First-principles data

- adsorbed HI on Ru(0001) with preadsorbed CH3 at 6.9 per nm², in-plane cell area 1.02 nm²: rev-vdW-DF2 q_ads (Bader) -0.01 e, ΔWF on adsorption 0.14 eV, harmonic ν_max of the adsorbate 2122 cm-1
- NH2NH adsorbed on Rh(111) precovered with 1.3 hfac per nm², 1.57 nm² cell, hfac: hexafluoroacetylacetonate: rev-vdW-DF2 q_ads (Bader) -0.05 e, ΔWF on adsorption -0.44 eV, harmonic ν_max of the adsorbate 3366 cm-1